Computed values

Cd8S6TeSe in Pm by DFT-LDA => average electron effective mass 0.08 m_0